{"formula": "Li2CrCl4", "sg": "C2/c", "case": "neutral O interstitial, 28-atom cell, from the pure elements", "xc": "TPSS", "remark": "not the ground state; doubtful: it includes the strain energy of another functional's geometry", "defect formation energy [eV]": -0.8}
{"formula": "W2RuCuAl4", "sg": "Pmm2", "case": "neutral Cu-on-W antisite (12-fold site), 32-atom cell, from the pure elements", "xc": "DFT (PBEsol)", "defect formation energy [eV]": -0.2}
{"formula": "BaAgGa6", "sg": "P4/mmm", "case": "neutral N interstitial, 32-atom cell, from the pure elements", "xc": "SevenNet-0 (machine-learned potential)", "defect formation energy [eV]": 0.3}
{"formula": "Ti6CuZn", "sg": "P4/mmm", "case": "neutral Cu-on-Zn antisite, 32-atom cell, from the pure elements", "xc": "hybrid DFT (HSE06)", "remark": "doubtful: it includes the strain energy of another functional's geometry", "defect formation energy [eV]": 0.6}
{"formula": "NaCrSe2", "sg": "P-3m1", "case": "neutral Se vacancy, 36-atom cell, from the pure elements", "xc": "DFT (r2SCAN)", "defect formation energy [eV]": 3.1}
{"formula": "RbPdCuF₅", "sg": "No. 74", "case": "neutral Pd on the Cu site (PdCu), 32-atom supercell, referenced to the pure elements", "xc": "SevenNet-0 (machine-learned potential)", "defect formation energy [eV]": 1.1}
{"formula": "Bi2Sb4Te9", "sg": "P3m1", "case": "neutral Sb vacancy (site 4 of 4), 45-atom cell, from the pure elements", "xc": "BLYP+D3", "remark": "doubtful: it includes the strain energy of another functional's geometry", "defect formation energy [eV]": 1.8}
{"formula": "BaPdCuSb2", "sg": "P4/nmm", "case": "neutral Cu-on-Sb antisite (5-fold site), 30-atom cell, from the pure elements", "xc": "DFT (LDA)", "remark": "doubtful: it includes the strain energy of another functional's geometry", "defect formation energy [eV]": 2.7}
{"formula": "bandylite (H₄CuBO₄Cl)", "case": "neutral B-site vacancy (VB), 44-atom supercell, referenced to the pure elements", "xc": "r2SCAN+D3(BJ)", "defect formation energy [eV]": 10.4}
{"formula": "Y5CN4", "sg": "R-3m", "case": "neutral Y vacancy (site 1 of 3), 30-atom cell, from the pure elements", "xc": "PET-OMat-S (machine-learned potential)", "defect formation energy [eV]": 7.7}
{"formula": "MgB₂F₈", "sg": "No. 12", "case": "neutral B-site vacancy (VB), 33-atom supercell, referenced to the pure elements", "xc": "SevenNet-l3i5+D3(BJ) (machine-learned potential)", "defect formation energy [eV]": 13.5}
{"formula": "Ge₁₁Si", "sg": "No. 5", "case": "neutral Si-site vacancy (VSi), supercell of 48 atoms, under silicon-rich conditions", "xc": "DFT (LDA)", "remark": "doubtful: it includes the strain energy of another functional's geometry", "defect formation energy [eV]": 2.0}
{"formula": "InGa₄BAs₆", "sg": "No. 115", "case": "neutral As-site vacancy (VAs) (next to 2 B and 2 Ga), 24-atom supercell, referenced to the pure elements", "xc": "hybrid DFT (HSE06)", "remark": "doubtful: it includes the strain energy of another functional's geometry", "defect formation energy [eV]": 3.5}
{"formula": "InAl3P4", "sg": "R3m", "case": "neutral P vacancy (site 1 of 4), 32-atom cell, from the pure elements", "xc": "vdW-DF-cx", "remark": "doubtful: it includes the strain energy of another functional's geometry", "defect formation energy [eV]": 2.2}
{"formula": "ordered Hf₀.₈Zr₀.₂S₁.₂Se₀.₈", "sg": "No. 156", "case": "neutral Se-site vacancy (VSe) (site 4 of 4), 45-atom supercell, referenced to the pure elements", "xc": "rVV10", "defect formation energy [eV]": 3.4}
{"formula": "Ta₂MoAlN₂", "sg": "No. 11", "case": "neutral Al on the Ta site (AlTa) (site 2 of 2), 24-atom supercell, referenced to the pure elements", "xc": "r2SCAN+SOC", "defect formation energy [eV]": 0.1}
{"formula": "W₂MoAl₃N₆", "sg": "No. 156", "case": "neutral W-site vacancy (VW) (site 1 of 2), 48-atom supercell, referenced to the pure elements", "xc": "r2SCAN+rVV10", "remark": "doubtful: the cells may differ in a second way, such as a distortion that only some of them made, so their differences needn't come from the stated change", "defect formation energy [eV]": 2.0}
{"formula": "Zr₅Pb₃Se", "sg": "No. 193", "case": "neutral Se-site vacancy (VSe), 36-atom supercell, referenced to the pure elements", "xc": "DFT (r2SCAN)", "defect formation energy [eV]": 2.0}
{"formula": "Sc₂ZrIr₉", "sg": "No. 123", "case": "neutral N at an interstitial site (Nᵢ), 24-atom supercell, referenced to the pure elements", "xc": "DFT (PBEsol)", "defect formation energy [eV]": 0.6}
{"formula": "Pd11In5", "sg": "P2/m", "case": "neutral Pd vacancy (site 6 of 7), 32-atom cell, In-rich", "xc": "optB88-vdW", "remark": "doubtful: it includes the strain energy of another functional's geometry", "defect formation energy [eV]": 0.3}
{"formula": "Zr7C2N5", "sg": "P-1", "case": "neutral H interstitial, 28-atom cell, from the pure elements", "xc": "PET-OMAD-S (machine-learned potential)", "defect formation energy [eV]": 1.1}
{"formula": "Zr₁₂AgAl₃", "sg": "No. 123", "case": "neutral Zr-site vacancy (VZr) (site 2 of 5), 32-atom supercell, referenced to the pure elements", "xc": "hybrid DFT (HSE06)", "remark": "doubtful: it includes the strain energy of another functional's geometry", "defect formation energy [eV]": 2.0}
{"formula": "YPd₃Se₄", "sg": "No. 223", "case": "neutral Pd-site vacancy (VPd), 32-atom supercell, referenced to the pure elements", "xc": "MACE-MPA-0 (machine-learned potential)", "defect formation energy [eV]": 0.7}
{"formula": "InGaAs2", "sg": "R3", "case": "neutral As interstitial, 32-atom cell, from the pure elements", "xc": "SevenNet-l3i5 (machine-learned potential)", "defect formation energy [eV]": 1.6}